DFT results

TASK predicts that rhombohedral Li2Al3SbO8 (R-3m) has a computed energy difference ΔE_g between the smallest direct and fundamental band gaps in TASK of 0.03 eV.

TASK predicts that trigonal ZnSnCl6 (P312) has a computed energy difference ΔE_g between the smallest direct and fundamental band gaps in TASK of 0.00 eV.

TASK predicts that cubic perovskite KMgF3 has a computed energy difference ΔE_g between the smallest direct and fundamental band gaps in TASK of 0.30 eV.